Crystal; System; Functional; Remark; CQ(⁹Be) [MHz]
4H-carborundum; Al_Si–Be_Si, 4H polytype, charge -1, spin 1, on the hexagonal site of Si and the hexagonal site of Si, about C1 symmetry, nucleus: Be with 3 C at 1.78 to 1.90 Å, part of the defect, 2.19 Å from the atom with the most spin; r2SCAN on HSE06 geometries; "the ground state is unsure; the sign means little, as η is near 1"; -1.19